Calculations on Im-3m Na(100) on F-43m GaP(110) with r²SCAN+rVV10 (remark: this method failed a lab check: work of separation) yield a work of separation of 0.896 J/m².

Calculations on cubic perovskite BaNbO3 [Pm-3m] with r2SCAN meta-GGA yield a net moment of 0.00 μB/atom.

With r²SCAN+rVV10 with HSE06 band edges, we obtain for cubic GaAs(110) on top of orthorhombic ScAlO3(100) a valence offset (film less substrate) of 3.44 eV and a conduction offset (film less substrate) of -1.79 eV.

With r²SCAN+rVV10, we obtain for fcc Pt(111) deposited on monoclinic LaVO4(001) a shortest distance across of 2.05 Å and an interface dipole of 0.719 eV.

With r²SCAN with hybrid band edges, we obtain for the amorphous Ga0.9Hf0.1O1.55/GaN interface (remark: a learned potential made the glass) a hole barrier of 1.16 eV.

With r²SCAN+rVV10, we obtain for WC-type MoP(0001) deposited on rhombohedral NaErS2(10-14) a shortest distance across of 2.50 Å and an interface dipole of 1.25 eV.

With r²SCAN+rVV10, we obtain for fcc Rh(111) deposited on trigonal TiS2(0001) a shortest distance across of 2.29 Å and an interface dipole of -0.617 eV.

With r²SCAN+rVV10 with HSE06 band edges, we obtain for the Mo0.75W0.25Se2/WSTe vdW heterojunction an electron barrier from the lower sheet into the upper of -0.697 eV.

With r²SCAN+rVV10, we obtain for rock-salt LiH(100) deposited on monoclinic NdS2(100) a work of separation of 0.298 J/m², a shortest distance across of 2.84 Å and an interface dipole of -0.354 eV.

Calculations on Fm-3m MgSe(100) on Pm-3m PbTiO3(100) with r²SCAN+rVV10 with HSE06 band edges yield a valence offset (film less substrate) of 1.40 eV and a conduction offset (film less substrate) of 1.23 eV.

With r²SCAN+rVV10, we obtain for rhombohedral Ca2PI(10-14) deposited on cubic CdS(110) a work of separation of 0.864 J/m², a shortest distance across of 2.62 Å and an interface dipole of -1.65 eV.

In experiments on the interface of GaAs with AlAs, the conduction band offset is 0.29 eV (AlAs's edge is the higher, 300 K) and the valence band offset is 0.44 eV (GaAs's edge is the higher, 300 K). With HSE06 + spin-orbit coupling, we obtain for GaAs/AlAs grown on In0.125Al0.875As(001) an electron barrier from the first layer into the second of 0.173 eV, a hole barrier from the first layer into the second of 0.602 eV, a computed first layer's gap of 1.14 eV and a computed second layer's gap of 1.91 eV.